1. MgAs2O4 [P42/mbc, No. 135]: the Bethe-Salpeter equation (on r²SCAN's bands) S1 exciton binding energy (BSE) 0.672 eV, first bright exciton energy above S1 0.000 meV, energy of the first non-dark singlet exciton relative to the lowest singlet 0.000 meV, exciton singlet–triplet splitting 602.4 meV
2. Cs2CeCl6 (cesium hexachlorocerate(IV)) [P-3m1, No. 164]: the Bethe-Salpeter equation (on r²SCAN's bands) S1 exciton binding energy (BSE) 1.884 eV, first bright exciton energy above S1 314 meV, total oscillator strength of the first bright excitonic transition 0.14 per nm³, exciton singlet–triplet splitting 2.6 meV
3. CuHgAlBr6 [C2]: the Bethe-Salpeter equation (on r²SCAN's bands) S1 exciton binding energy (BSE) 0.668 eV, first bright exciton energy above S1 168 meV, total oscillator strength of the first bright excitonic transition 0.10 per nm³, exciton singlet–triplet splitting 52.8 meV
4. Rb2GeCl6 [Fm-3m, No. 225]: the Bethe-Salpeter equation (on r²SCAN's bands) S1 exciton binding energy (BSE) 1.163 eV, first bright exciton energy above S1 631 meV, total oscillator strength of the first bright excitonic transition 0.82 per nm³, exciton singlet–triplet splitting 227.8 meV